First-principles data

Compound & Case & Functional & Remark & Energy of formation [eV] \\
\hline
Mg2Al2S2Se3 & neutral V_Se (3-fold site) in a sheet, 36-atom cell, chemical potentials of the pure elements & DFT (LDA) & doubtful: it includes the strain energy of another functional's geometry & 3.97 \\